Simulation summary

## TaAg₄ in C2/m
HSE06 results
remark: doubtful: it includes the strain energy of another functional's geometry
ΔE_f: 0.46 eV/atom

## CsCrS₂ in Immm, ferromagnetic order
TM results
remark: doubtful: it includes the strain energy of another functional's geometry
ΔE_f: -0.91 eV/atom

## TaHf6 in I4/mmm
PET-MAD-S 1.6 (machine-learned potential) results
ΔE_f: 0.11 eV/atom

## ordered GaSb₀.₂₅As₀.₇₅ in Cmc2₁
PBEsol+D3(BJ) results
remark: doubtful: it includes the strain energy of another functional's geometry
ΔE_f: -0.18 eV/atom

## Ga₂B₂N₃As in R3m
r²SCAN+rVV10 results
ΔE_f: -0.50 eV/atom

## TlAs₂ in P6/mmm
r²SCAN results
ΔE_f: 0.34 eV/atom

## PbHg₃Te₄ in Amm2
MS2 results
remark: doubtful: it includes the strain energy of another functional's geometry
ΔE_f: -0.10 eV/atom

## CaMg2NiSe4 in Fmmm
MACE-MPA-0 (machine-learned potential) results
ΔE_f: -1.05 eV/atom

## In₅AlP₃Sb₃ in P3m1
SCAN results
remark: doubtful: it includes the strain energy of another functional's geometry
ΔE_f: -0.24 eV/atom

## CuAuNiSn₂ in P3m1
r²SCAN results
ΔE_f: -0.05 eV/atom

## LiCo₃C in Pm3̄m
MS-PBEl results
remark: doubtful
ΔE_f: 0.09 eV/atom

## ZnSnS in P3m1
LDA results
ΔE_f: -0.30 eV/atom

## KNbN₂ in Fd3̄m
PET-MAD-S 1.6+D3(BJ) (machine-learned potential) results
ΔE_f: -0.91 eV/atom

## C₁₈H₁₆S₂ in P2₁/c
r²SCAN results
remark: doubtful: it includes the strain energy of another functional's geometry
ΔE_f: -0.09 eV/atom

## Ni₂CuS₆ in C2/m
MACE-MPA-0 (machine-learned potential) results
remark: doubtful: it includes the strain energy of another functional's geometry
ΔE_f: -0.13 eV/atom

## SrHfPb₂O₆ in F4̄3m
PBEsol results
ΔE_f: -2.12 eV/atom

## Hf₃Te₂Se in C2/m
LDA results
remark: doubtful: it includes the strain energy of another functional's geometry
ΔE_f: -0.84 eV/atom

## Zr3Cr2C2N3 in R3m
PBEsol results
ΔE_f: -0.95 eV/atom

## Ti₂Pd₅Cu in I4/mmm
MACE-MPA-0 (machine-learned potential) results
ΔE_f: -0.53 eV/atom

## Pb₂Zr₃O₈ in C2/m
LDA results
remark: doubtful: it includes the strain energy of another functional's geometry
ΔE_f: -3.01 eV/atom

## ScHBrI in P3m1
r²SCAN+D3(BJ) results
ΔE_f: -1.49 eV/atom

## SrCaPt6Ga4 in P6/mmm
r²SCAN-L results
ΔE_f: -0.88 eV/atom

## Hf₂Au₂Al₃Ga in Fmmm
r²SCAN results
ΔE_f: -0.51 eV/atom

## HfTiN₂H₂ in P4mm
HSE06 results
remark: doubtful: it includes the strain energy of another functional's geometry
ΔE_f: -0.90 eV/atom